Relaxed structures from a DFT study of a Si vacancy near the interface of pseudomorphic Ge on Si(001)

They can include metastable forms and reference structures, such as a clean host or a free molecule. Learned potentials proposed many of the starting structures, and made any amorphous part.

A periodic cell (Ge120Si119, charge -2), relaxed in r2SCAN:
239
Lattice="12.174 0 0 0 12.174 0 0 0 33.8162" pbc="T T T"
Ge 7.926 0.583 0.691
Ge 11.578 1.8 0.693
Ge 3.063 3.012 0.68
Ge 6.713 4.231 0.687
Ge 10.365 5.447 0.688
Ge 1.838 6.661 0.682
Ge 5.486 7.879 0.68
Ge 9.145 9.104 0.694
Ge 0.62 10.32 0.691
Ge 4.27 11.539 0.688
Ge 3.663 1.193 2.158
Ge 7.316 2.41 2.16
Ge 10.97 3.627 2.161
Ge 2.452 4.841 2.152
Ge 6.102 6.062 2.154
Ge 9.754 7.277 2.156
Ge 1.23 8.492 2.153
Ge 4.879 9.71 2.151
Ge 8.532 10.933 2.16
Ge 0.011 12.148 2.16
Ge 1.834 0.594 3.621
Ge 5.486 1.81 3.621
Ge 9.14 3.029 3.621
Ge 0.623 4.245 3.618
Ge 4.272 5.462 3.617
Ge 7.924 6.681 3.618
Ge 11.576 7.896 3.619
Ge 3.051 9.113 3.617
Ge 6.701 10.33 3.617
Ge 10.355 11.551 3.622
Ge 9.746 1.206 5.087
Ge 1.225 2.422 5.087
Ge 4.877 3.64 5.085
Ge 8.529 4.858 5.085
Ge 0.011 6.073 5.084
Ge 3.662 7.291 5.083
Ge 7.313 8.509 5.084
Ge 10.965 9.726 5.084
Ge 2.442 10.943 5.084
Ge 6.093 12.159 5.084
Ge 7.916 0.606 6.549
Ge 6.7 4.259 6.549
Ge 10.354 5.476 6.548
Ge 1.832 6.693 6.548
Ge 5.484 7.91 6.549
Ge 9.135 9.128 6.549
Ge 0.613 10.345 6.549
Ge 4.264 11.562 6.549
Ge 11.569 1.824 6.551
Ge 3.048 3.041 6.551
Ge 0.004 0.001 8.015
Ge 3.656 1.218 8.016
Ge 7.307 2.435 8.015
Ge 10.958 3.653 8.016
Ge 2.437 4.87 8.016
Ge 6.091 6.087 8.015
Ge 9.743 7.305 8.013
Ge 1.222 8.522 8.014
Ge 4.875 9.74 8.015
Ge 8.527 10.958 8.015
Ge 1.826 0.62 9.481
Ge 5.478 1.837 9.48
Ge 9.129 3.054 9.481
Ge 0.606 4.273 9.48
Ge 4.261 5.488 9.479
Ge 7.914 6.706 9.479
Ge 11.566 7.924 9.477
Ge 3.045 9.14 9.478
Ge 6.698 10.36 9.48
Ge 10.349 11.577 9.481
Ge 6.09 0.016 10.947
Ge 9.74 1.232 10.948
Ge 1.215 2.45 10.946
Ge 4.868 3.665 10.947
Ge 8.519 4.883 10.947
Ge 12.169 6.101 10.946
Ge 3.652 7.317 10.943
Ge 7.306 8.536 10.944
Ge 10.957 9.752 10.944
Ge 2.436 10.969 10.943
Ge 7.912 0.636 12.415
Ge 11.561 1.854 12.414
Ge 3.037 3.069 12.41
Ge 6.69 4.284 12.412
Ge 10.339 5.505 12.414
Ge 1.821 6.719 12.406
Ge 5.475 7.935 12.406
Ge 9.129 9.153 12.408
Ge 0.606 10.372 12.407
Ge 4.259 11.587 12.407
Ge 12.171 0.026 13.873
Ge 3.646 1.242 13.869
Ge 7.305 2.467 13.883
Ge 10.953 3.685 13.882
Ge 2.426 4.899 13.876
Ge 6.078 6.114 13.876
Ge 9.727 7.333 13.883
Ge 1.212 8.547 13.871
Ge 4.866 9.763 13.871
Ge 8.521 10.981 13.875
Ge 1.82 0.642 15.335
Ge 5.468 1.858 15.33
Ge 0.601 4.304 15.347
Ge 4.246 5.523 15.338
Ge 7.893 6.735 15.347
Ge 11.559 7.95 15.336
Ge 3.035 9.167 15.332
Ge 6.691 10.376 15.333
Ge 10.343 11.601 15.336
Ge 9.127 3.094 15.352
Ge 6.076 0.029 16.792
Ge 9.737 1.258 16.804
Ge 1.21 2.471 16.802
Ge 4.861 3.692 16.789
Ge 8.524 4.93 16.827
Ge 12.17 6.138 16.818
Ge 3.633 7.35 16.813
Ge 7.275 8.559 16.823
Ge 10.951 9.776 16.804
Ge 2.421 10.989 16.803
Si 7.901 0.643 18.195
Si 11.562 1.867 18.215
Si 3.039 3.088 18.202
Si 6.678 4.306 18.202
Si 10.351 5.559 18.245
Si 1.81 6.767 18.237
Si 5.435 7.973 18.242
Si 9.12 9.164 18.204
Si 0.596 10.393 18.219
Si 4.252 11.599 18.203
Si 3.645 1.255 19.546
Si 7.296 2.474 19.546
Si 8.509 10.988 19.544
Si 12.165 0.042 19.58
Si 10.957 3.707 19.565
Si 2.426 4.919 19.556
Si 6.068 6.129 19.565
Si 9.766 7.4 19.627
Si 1.195 8.594 19.619
Si 4.794 9.798 19.622
Si 1.84 0.652 20.924
Si 5.474 1.857 20.907
Si 9.124 3.072 20.905
Si 0.606 4.335 20.929
Si 4.236 5.539 20.934
Si 7.908 6.727 20.914
Si 6.684 10.374 20.905
Si 10.322 11.579 20.92
Si 2.943 9.277 21.049
Si 11.563 8.088 21.055
Si 9.763 1.249 22.248
Si 6.097 0.024 22.263
Si 1.189 2.477 22.253
Si 4.853 3.685 22.268
Si 8.525 4.891 22.262
Si 12.169 6.169 22.291
Si 3.599 7.376 22.293
Si 7.289 8.541 22.266
Si 11.034 9.97 22.494
Si 2.238 11.104 22.489
Si 7.947 0.588 23.606
Si 11.671 1.539 23.598
Si 3.021 3.077 23.618
Si 6.701 4.259 23.614
Si 10.379 5.409 23.624
Si 5.462 7.935 23.623
Si 9.133 9.12 23.601
Si 4.257 11.604 23.595
Si 1.766 6.866 23.684
Si 0.309 11.262 24.293
Si 11.022 3.484 24.896
Si 3.655 1.228 24.978
Si 7.327 2.414 24.957
Si 2.409 4.94 24.956
Si 6.088 6.089 24.966
Si 9.767 7.272 24.961
Si 1.119 8.81 24.984
Si 4.843 9.76 24.973
Si 8.533 10.919 24.984
Si 1.756 0.379 26.088
Si 10.551 11.419 26.093
Si 5.5 1.807 26.313
Si 9.189 2.972 26.286
Si 0.619 4.18 26.289
Si 4.264 5.457 26.317
Si 7.937 6.663 26.312
Si 11.6 7.872 26.327
Si 3.028 9.099 26.332
Si 6.692 10.325 26.316
Si 9.845 1.073 27.533
Si 1.226 2.261 27.527
Si 8.554 4.81 27.646
Si 4.882 3.621 27.666
Si 0.01 6.014 27.651
Si 3.666 7.276 27.675
Si 7.316 8.491 27.672
Si 10.95 9.696 27.656
Si 2.467 10.942 27.66
Si 6.105 12.148 27.675
Si 7.994 0.551 28.957
Si 11.595 1.755 28.96
Si 3.025 2.948 28.953
Si 6.722 4.218 29.014
Si 10.364 5.429 29.022
Si 1.833 6.641 29.014
Si 5.494 7.874 29.032
Si 9.145 9.093 29.032
Si 0.625 10.306 28.999
Si 4.28 11.534 29.035
Si 7.353 2.375 30.343
Si 10.98 3.582 30.347
Si 2.44 4.79 30.34
Si 3.669 1.184 30.38
Si 6.112 6.042 30.382
Si 9.751 7.26 30.382
Si 1.228 8.481 30.369
Si 4.889 9.704 30.389
Si 8.538 10.923 30.38
Si 0.019 12.129 30.365
Si 1.839 0.571 31.738
Si 5.513 1.789 31.72
Si 9.157 2.998 31.728
Si 0.621 4.21 31.724
Si 4.268 5.419 31.717
Si 11.58 7.876 31.74
Si 3.053 9.09 31.738
Si 6.714 10.318 31.748
Si 10.368 11.532 31.739
Si 7.93 6.656 31.751
Si 9.756 1.181 33.1
Si 1.232 2.397 33.097
Si 4.897 3.612 33.087
Si 8.544 4.826 33.095
Si 0.015 6.043 33.087
Si 3.663 7.255 33.083
Si 7.322 8.49 33.102
Si 10.971 9.705 33.099
Si 2.447 10.92 33.097
Si 6.1 12.145 33.1

A periodic cell (Ge120Si119, charge -4), relaxed in r2SCAN:
239
Lattice="12.174 0 0 0 12.174 0 0 0 33.8162" pbc="T T T"
Ge 7.946 0.618 0.687
Ge 11.599 1.832 0.687
Ge 3.087 3.051 0.674
Ge 6.73 4.283 0.675
Ge 10.374 5.486 0.692
Ge 1.855 6.709 0.691
Ge 5.519 7.93 0.685
Ge 9.163 9.141 0.69
Ge 0.638 10.357 0.689
Ge 4.299 11.577 0.676
Ge 7.329 2.449 2.146
Ge 2.46 4.873 2.15
Ge 0.021 0.006 2.16
Ge 3.681 1.225 2.151
Ge 10.978 3.655 2.157
Ge 6.111 6.098 2.155
Ge 9.759 7.311 2.159
Ge 1.238 8.53 2.162
Ge 4.894 9.751 2.155
Ge 8.542 10.964 2.159
Ge 1.85 0.617 3.615
Ge 5.502 1.839 3.614
Ge 9.15 3.049 3.618
Ge 0.631 4.267 3.615
Ge 4.28 5.488 3.614
Ge 7.933 6.703 3.622
Ge 11.584 7.919 3.621
Ge 3.065 9.141 3.618
Ge 6.715 10.357 3.621
Ge 10.367 11.572 3.621
Ge 6.099 0.007 5.082
Ge 9.749 1.22 5.084
Ge 1.23 2.438 5.08
Ge 4.881 3.658 5.079
Ge 8.533 4.871 5.085
Ge 0.011 6.087 5.081
Ge 3.663 7.309 5.08
Ge 7.314 8.526 5.085
Ge 10.967 9.741 5.085
Ge 2.447 10.962 5.081
Ge 11.575 1.83 6.547
Ge 3.054 3.048 6.546
Ge 6.704 4.265 6.549
Ge 10.357 5.481 6.55
Ge 1.834 6.698 6.546
Ge 5.485 7.917 6.548
Ge 0.618 10.352 6.547
Ge 4.27 11.571 6.546
Ge 7.921 0.612 6.551
Ge 9.138 9.133 6.55
Ge 12.172 -0.001 8.014
Ge 3.651 1.218 8.014
Ge 7.302 2.435 8.015
Ge 10.956 3.651 8.015
Ge 2.434 4.869 8.014
Ge 6.085 6.087 8.014
Ge 9.736 7.303 8.015
Ge 1.216 8.521 8.014
Ge 4.868 9.74 8.013
Ge 8.52 10.955 8.016
Ge 1.822 0.61 9.477
Ge 5.473 1.825 9.48
Ge 9.126 3.044 9.479
Ge 0.606 4.262 9.478
Ge 4.257 5.478 9.479
Ge 7.908 6.696 9.479
Ge 11.56 7.914 9.477
Ge 3.039 9.13 9.477
Ge 6.691 10.347 9.479
Ge 10.344 11.566 9.479
Ge 9.723 1.213 10.945
Ge 1.203 2.432 10.942
Ge 4.856 3.649 10.944
Ge 8.507 4.867 10.947
Ge 12.158 6.084 10.943
Ge 3.638 7.301 10.944
Ge 7.288 8.517 10.947
Ge 10.941 9.735 10.946
Ge 2.42 10.953 10.942
Ge 6.071 12.168 10.947
Ge 7.895 0.603 12.412
Ge 11.549 1.824 12.408
Ge 3.027 3.039 12.408
Ge 6.679 4.256 12.412
Ge 10.331 5.478 12.412
Ge 1.808 6.694 12.408
Ge 5.46 7.907 12.414
Ge 9.112 9.127 12.412
Ge 0.593 10.345 12.408
Ge 4.242 11.558 12.411
Ge 3.626 1.208 13.872
Ge 7.276 2.423 13.875
Ge 10.93 3.646 13.872
Ge 2.408 4.862 13.871
Ge 6.061 6.077 13.879
Ge 9.71 7.298 13.878
Ge 1.191 8.515 13.875
Ge 4.838 9.726 13.879
Ge 8.49 10.947 13.878
Ge 12.148 12.167 13.872
Ge 1.798 0.601 15.334
Ge 5.447 1.814 15.338
Ge 9.102 3.034 15.331
Ge 0.581 4.254 15.334
Ge 4.23 5.467 15.338
Ge 7.881 6.692 15.343
Ge 11.537 7.91 15.336
Ge 3.011 9.115 15.347
Ge 6.66 10.34 15.341
Ge 10.319 11.559 15.333
Ge 9.702 1.207 16.804
Ge 1.177 2.423 16.803
Ge 4.821 3.634 16.807
Ge 8.485 4.855 16.802
Ge 12.139 6.078 16.801
Ge 3.609 7.281 16.818
Ge 7.253 8.513 16.818
Ge 10.915 9.732 16.806
Ge 2.393 10.947 16.806
Ge 6.04 12.161 16.816
Si 7.873 0.599 18.212
Si 11.527 1.811 18.214
Si 2.994 3.023 18.223
Si 6.651 4.249 18.202
Si 10.314 5.465 18.205
Si 1.784 6.665 18.229
Si 5.42 7.911 18.233
Si 9.085 9.127 18.213
Si 0.567 10.34 18.214
Si 4.207 11.559 18.227
Si 3.578 1.199 19.596
Si 7.255 2.425 19.56
Si 10.918 3.639 19.566
Si 2.368 4.824 19.602
Si 6.039 6.067 19.564
Si 9.701 7.29 19.554
Si 1.181 8.508 19.563
Si 4.79 9.736 19.599
Si 8.477 10.95 19.575
Si 12.125 12.158 19.579
Si 5.425 1.814 20.922
Si 9.088 3.033 20.913
Si 4.213 5.455 20.932
Si 7.872 6.683 20.913
Si 11.531 7.898 20.909
Si 6.638 10.346 20.93
Si 10.303 11.552 20.946
Si 1.752 0.583 20.985
Si 0.547 4.183 20.992
Si 2.951 9.151 20.986
Si 9.691 1.227 22.289
Si 4.803 3.621 22.299
Si 8.485 4.86 22.276
Si 12.142 6.073 22.273
Si 3.616 7.295 22.279
Si 7.274 8.513 22.272
Si 10.946 9.711 22.286
Si 6.007 12.168 22.295
Si 1.067 2.331 22.415
Si 2.262 10.944 22.41
Si 7.867 0.58 23.615
Si 6.657 4.239 23.633
Si 10.319 5.482 23.632
Si 1.803 6.679 23.632
Si 5.455 7.914 23.627
Si 9.099 9.151 23.611
Si 2.966 2.986 23.661
Si 4.174 11.558 23.655
Si 0.385 10.431 23.849
Si 11.412 1.622 23.852
Si 7.267 2.407 24.984
Si 10.911 3.638 24.964
Si 2.409 4.849 24.988
Si 6.083 6.087 24.978
Si 9.755 7.333 24.971
Si 1.222 8.526 24.959
Si 4.933 9.767 24.988
Si 8.804 11.06 24.956
Si 3.473 1.152 25.053
Si 11.254 11.868 25.656
Si 5.404 1.796 26.321
Si 9.115 3.037 26.35
Si 0.583 4.23 26.339
Si 4.255 5.475 26.33
Si 7.929 6.713 26.322
Si 11.6 7.925 26.345
Si 3.071 9.156 26.325
Si 6.864 10.411 26.257
Si 1.532 0.503 26.352
Si 9.952 1.133 27.461
Si 11.099 9.941 27.457
Si 7.371 8.577 27.649
Si 6.163 0.005 27.655
Si 1.238 2.412 27.698
Si 4.884 3.649 27.682
Si 8.535 4.884 27.677
Si 0.019 6.081 27.677
Si 3.682 7.324 27.675
Si 2.47 10.984 27.693
Si 8.076 0.618 28.9
Si 9.271 9.232 28.895
Si 11.566 1.852 29.023
Si 3.064 3.05 29.037
Si 6.722 4.268 29.029
Si 10.371 5.491 29.036
Si 1.853 6.703 29.032
Si 5.534 7.942 29.01
Si 0.647 10.336 29.02
Si 4.33 11.569 29.014
Si 7.388 2.412 30.323
Si 9.792 7.38 30.318
Si 8.587 10.98 30.325
Si 0.036 0.011 30.363
Si 3.701 1.218 30.379
Si 10.983 3.665 30.4
Si 2.467 4.881 30.395
Si 6.126 6.109 30.377
Si 1.25 8.53 30.396
Si 4.913 9.75 30.387
Si 1.861 0.613 31.734
Si 5.548 1.828 31.71
Si 9.158 3.056 31.746
Si 4.301 5.497 31.745
Si 7.971 6.739 31.708
Si 11.595 7.924 31.743
Si 3.083 9.138 31.749
Si 6.761 10.364 31.713
Si 10.388 11.579 31.73
Si 0.639 4.274 31.755
Si 6.133 0.005 33.081
Si 9.773 1.224 33.095
Si 1.254 2.438 33.096
Si 4.92 3.653 33.075
Si 8.556 4.899 33.08
Si 0.026 6.099 33.105
Si 3.689 7.315 33.107
Si 7.346 8.541 33.086
Si 10.986 9.753 33.096
Si 2.467 10.965 33.098

A periodic cell (Ge120Si119, charge -3, net moment 1 μB), relaxed in r2SCAN:
239
Lattice="12.174 0 0 0 12.174 0 0 0 33.8162" pbc="T T T"
Ge 7.907 0.636 0.689
Ge 11.557 1.855 0.691
Ge 3.033 3.071 0.695
Ge 6.692 4.296 0.681
Ge 10.339 5.514 0.682
Ge 1.813 6.728 0.688
Ge 5.465 7.943 0.688
Ge 9.114 9.164 0.681
Ge 0.599 10.376 0.693
Ge 4.252 11.592 0.692
Ge 12.166 0.027 2.161
Ge 3.645 1.242 2.162
Ge 7.298 2.465 2.153
Ge 10.947 3.683 2.155
Ge 2.423 4.898 2.158
Ge 6.075 6.113 2.156
Ge 9.725 7.334 2.153
Ge 1.207 8.548 2.162
Ge 4.861 9.765 2.162
Ge 8.514 10.983 2.16
Ge 1.822 0.625 3.623
Ge 5.476 1.846 3.618
Ge 9.126 3.062 3.618
Ge 0.601 4.28 3.62
Ge 4.254 5.495 3.619
Ge 7.905 6.713 3.618
Ge 11.554 7.932 3.619
Ge 3.037 9.146 3.623
Ge 6.691 10.366 3.622
Ge 10.343 11.582 3.622
Ge 6.084 0.016 5.085
Ge 9.735 1.233 5.085
Ge 1.212 2.45 5.085
Ge 4.865 3.666 5.085
Ge 8.515 4.884 5.084
Ge 12.166 6.103 5.085
Ge 3.648 7.317 5.086
Ge 7.3 8.536 5.086
Ge 10.952 9.754 5.087
Ge 2.431 10.97 5.087
Ge 1.824 6.7 6.549
Ge 7.913 0.614 6.551
Ge 11.564 1.831 6.551
Ge 3.042 3.048 6.55
Ge 6.694 4.265 6.55
Ge 10.345 5.483 6.55
Ge 5.477 7.917 6.551
Ge 9.13 9.135 6.552
Ge 0.608 10.352 6.552
Ge 4.261 11.57 6.551
Ge -0.001 0.001 8.017
Ge 3.651 1.218 8.017
Ge 7.303 2.436 8.017
Ge 10.955 3.654 8.015
Ge 2.434 4.871 8.015
Ge 6.087 6.088 8.017
Ge 9.74 7.306 8.018
Ge 1.219 8.523 8.017
Ge 4.87 9.741 8.017
Ge 8.522 10.958 8.017
Ge 1.829 0.599 9.482
Ge 5.479 1.816 9.481
Ge 9.133 3.036 9.479
Ge 0.611 4.253 9.479
Ge 4.263 5.471 9.48
Ge 7.916 6.689 9.48
Ge 11.572 7.904 9.482
Ge 3.048 9.122 9.482
Ge 6.699 10.34 9.482
Ge 10.351 11.556 9.482
Ge 9.742 1.207 10.944
Ge 1.22 2.424 10.945
Ge 4.872 3.641 10.945
Ge 8.526 4.86 10.945
Ge 0.009 6.075 10.948
Ge 3.658 7.293 10.949
Ge 7.31 8.511 10.948
Ge 10.963 9.726 10.947
Ge 2.438 10.944 10.95
Ge 6.087 12.16 10.949
Ge 7.918 0.59 12.409
Ge 11.571 1.805 12.409
Ge 3.049 3.024 12.411
Ge 6.702 4.241 12.408
Ge 10.357 5.458 12.408
Ge 1.839 6.672 12.417
Ge 5.488 7.894 12.415
Ge 9.141 9.108 12.413
Ge 0.616 10.323 12.416
Ge 4.265 11.541 12.418
Ge 3.656 1.196 13.876
Ge 7.311 2.414 13.874
Ge 10.965 3.63 13.872
Ge 2.451 4.843 13.885
Ge 6.099 6.062 13.877
Ge 9.752 7.277 13.878
Ge 1.225 8.492 13.883
Ge 4.872 9.71 13.885
Ge 8.531 10.935 13.87
Ge 0.007 12.15 13.875
Ge 1.834 0.576 15.338
Ge 5.486 1.802 15.334
Ge 9.143 3.011 15.334
Ge 0.618 4.228 15.337
Ge 4.285 5.442 15.348
Ge 7.931 6.655 15.339
Ge 11.577 7.873 15.348
Ge 6.709 10.32 15.332
Ge 10.357 11.535 15.336
Ge 3.05 9.084 15.353
Ge 9.756 1.188 16.805
Ge 1.226 2.401 16.807
Ge 4.902 3.618 16.826
Ge 8.544 4.828 16.815
Ge 0.007 6.039 16.821
Ge 3.652 7.247 16.829
Ge 7.316 8.486 16.791
Ge 10.966 9.706 16.804
Ge 2.44 10.919 16.807
Ge 6.1 12.148 16.795
Si 7.925 0.578 18.205
Si 11.58 1.784 18.222
Si 3.056 3.014 18.207
Si 6.742 4.204 18.245
Si 10.367 5.411 18.24
Si 1.826 6.619 18.248
Si 5.498 7.872 18.204
Si 9.137 9.089 18.204
Si 0.614 10.311 18.218
Si 4.276 11.535 18.197
Si 3.667 1.189 19.545
Si 4.88 9.703 19.549
Si 8.531 10.922 19.547
Si 7.382 2.379 19.624
Si 10.981 3.583 19.622
Si 2.411 4.777 19.63
Si 6.108 6.047 19.567
Si 9.75 7.258 19.559
Si 1.219 8.47 19.566
Si 0.011 12.135 19.583
Si 1.854 0.598 20.922
Si 5.492 1.804 20.907
Si 4.269 5.45 20.916
Si 7.941 6.639 20.936
Si 11.571 7.843 20.931
Si 3.052 9.105 20.907
Si 6.703 10.32 20.909
Si 10.336 11.525 20.926
Si 9.233 2.9 21.051
Si 0.613 4.09 21.056
Si 4.888 3.636 22.268
Si 8.577 4.801 22.295
Si 0.007 6.008 22.293
Si 3.651 7.286 22.264
Si 7.324 8.492 22.27
Si 10.986 9.7 22.255
Si 2.413 10.928 22.25
Si 6.079 12.153 22.265
Si 9.939 1.072 22.491
Si 1.142 2.207 22.497
Si 7.921 0.572 23.596
Si 3.043 3.057 23.603
Si 6.715 4.242 23.624
Si 1.798 6.767 23.626
Si 5.476 7.917 23.616
Si 9.155 9.099 23.62
Si 0.505 10.636 23.6
Si 4.23 11.588 23.608
Si 10.411 5.311 23.686
Si 11.873 0.909 24.299
Si 1.154 8.691 24.898
Si 3.644 1.258 24.985
Si 7.335 2.415 24.974
Si 11.06 3.365 24.984
Si 2.41 4.904 24.964
Si 6.089 6.087 24.967
Si 9.768 7.236 24.957
Si 4.85 9.762 24.959
Si 8.521 10.947 24.98
Si 1.628 0.757 26.095
Si 10.422 11.795 26.09
Si 5.486 1.85 26.318
Si 9.151 3.076 26.333
Si 0.578 4.304 26.329
Si 4.241 5.512 26.314
Si 7.914 6.718 26.319
Si 11.558 7.995 26.291
Si 2.988 9.202 26.288
Si 6.678 10.368 26.315
Si 10.95 9.912 27.529
Si 2.332 11.102 27.534
Si 3.624 7.365 27.648
Si 6.073 0.026 27.676
Si 9.71 1.232 27.661
Si 1.227 2.48 27.657
Si 4.862 3.683 27.673
Si 8.512 4.898 27.675
Si 12.168 6.161 27.653
Si 7.296 8.553 27.667
Si 7.897 0.641 29.035
Si 11.553 1.869 29
Si 3.033 3.081 29.033
Si 6.684 4.301 29.033
Si 10.345 5.533 29.015
Si 1.814 6.746 29.023
Si 5.457 7.956 29.015
Si 9.153 9.226 28.954
Si 0.583 10.419 28.961
Si 4.184 11.625 28.958
Si 9.738 7.383 30.342
Si 1.198 8.593 30.349
Si 4.824 9.8 30.344
Si 12.159 0.045 30.366
Si 3.639 1.252 30.382
Si 7.289 2.47 30.39
Si 10.95 3.693 30.37
Si 2.426 4.915 30.383
Si 6.066 6.132 30.384
Si 8.508 10.99 30.381
Si 1.809 0.643 31.74
Si 5.464 1.857 31.749
Si 9.124 3.085 31.739
Si 0.598 4.299 31.742
Si 7.91 6.755 31.718
Si 11.557 7.965 31.725
Si 3.021 9.177 31.73
Si 6.664 10.387 31.722
Si 10.339 11.603 31.739
Si 4.247 5.519 31.752
Si 6.077 0.03 33.1
Si 9.731 1.254 33.097
Si 1.207 2.469 33.099
Si 4.856 3.685 33.103
Si 8.514 4.919 33.083
Si 12.163 6.131 33.088
Si 3.634 7.349 33.095
Si 7.28 8.563 33.087
Si 10.946 9.777 33.097
Si 2.422 10.993 33.1
